thermal ALD MoSi2 from MoO2Cl2 + SiCl4 + H2 (in that order) on Mo/Si-terminated tetragonal MoSi2(110), doses: 10 Pa for 2 s then 100 Pa for 10 s then 100 Pa for 10 s, with 5 s purges
functional: a mean-field microkinetic model on r²SCAN+rVV10//rev-vdW-DF2 (worse than guessing on published processes)
remark: this model missed its lab check; self-limited growth, off the film's composition, with solid SiO2 favoured
net Mo GPC at 300 °C: 0.23 atoms/nm²
net Si GPC at 300 °C: 0.028 atoms/nm²
net Mo GPC at 400 °C: 1.5 atoms/nm²
net Si GPC at 400 °C: 0.00 atoms/nm²